* wurtzite AlN (space group P63mc), Pd on Al's site, charge +2, spin 1/2, about Cs symmetry, nucleus: Al with 4 N at 1.86 to 1.95 Å, 3.21 Å from the atom with the most spin, mean of 2 alike: PBEsol on HSE06 geometries ²⁷Al C_Q 6.46 MHz, spin density integrated over the atom's Voronoi cell 0.006 electrons